Computed values

DFT-r2SCAN predicts that the InTa/amorphous HfO2 interface (remark: a learned potential made the glass) has a work function Φ of the detached electrode of 4.19 eV and an unrelaxed W_sep of 0.672 J m-2.
DFT-r2SCAN predicts that the CoLa/amorphous HfO2 interface (remark: a learned potential made the glass) has a work function Φ of the detached electrode of 2.72 eV and an unrelaxed W_sep of 2.56 J m-2.